DFT results

Sr2MnO6H6 in P21/c | r2SCAN+U | modulus of rigidity: 28 GPa | E-modulus: 73 GPa